First-principles data

## Ti2In (P63/mmc), no spin
DFT (r2SCAN) results
ρ: 6.34 g/cm3
E_coh: 4.10 eV/atom
DOS at EF: 1.224 per eV per atom

## AgAlGeTe4 (I-4, #82)
an optimally tuned hybrid with spin-orbit coupling results
computed energy band gap: 1.1 eV

## BFH2Mg3O5 (P21/m, #11)
hybrid DFT (HSE06) results
computed minimum direct energy gap: 5.89 eV

## Co5Ge (Cmmm, #65)
r2SCAN+DMFT at 600 K with a fixed double counting, paramagnetic results
gap in the paramagnetic DMFT spectral function: 0.0 eV
max. local √⟨m_z²⟩ (DMFT): 1.51 μ_B
DMFT long-time local moment along one axis in the paramagnetic state, maximum over sites: 0.48 μ_B

## B2Co3Zn (C2/m, #12)
DFT (r2SCAN) results
net spin moment: 0.0 μ_B/atom

## zinc-blende GaN (F-43m, #216)
G₀W₀@r2SCAN (with r2SCAN's spin-orbit coupling added) results
computed spin-orbit-corrected G0W0 minimum direct gap: 3.29 eV
computed G0W0+SOC direct–fundamental gap difference: 0.00 eV

## NiAs-type FeSb (P63/mmc, #194), double counting: fixed, kelvin: 600
r2SCAN+DMFT at 600 K with a fixed double counting, paramagnetic results
gap in the paramagnetic DMFT spectral function: 0.0 eV

## Au8Cd (I4/mmm, #139), (2 1 1) surface plane
DFT (r2SCAN) results
remark: perhaps lowered by a distortion
specific surface energy: 0.9 J/m2

## AgCuCdSiS4 (I-4)
hybrid DFT (HSE06) results
computed minimum direct energy gap: 2.12 eV

## Ga2Hf6Ni (P-62m, #189)
r2SCAN+DMFT at 600 K with a fixed double counting results
magnetic-ion contribution to the states at the poorer edge of the DMFT gap (0 if there is no gap or a wide band sets it): 0.00 %

## CFe2Pr2Si2 (C2/m, #12)
DFT (r2SCAN) results
ΔEf: -0.5 eV/atom

## MgGa2SiN4 (I-42m)
G0W0 with spin-orbit coupling results
computed energy band gap: 4.6 eV

## FeNa3O3 (P21/c, #14)
r2SCAN+U results
computed energy band gap: 2.8 eV

## Ba2O5Se (Fmm2, #42)
DFT (r2SCAN) results
ΔEf: -2.1 eV/atom

## Bi6IO12 (R-3, #148)
DFT (r2SCAN) results
ρ: 8.65 g/cm3
energy relative to competing phases: 47 meV/atom
E_coh: 3.64 eV/atom

## Se4Sn2Zr (Pbam, #55)
r2SCANh results
ΔEf: -0.9 eV/atom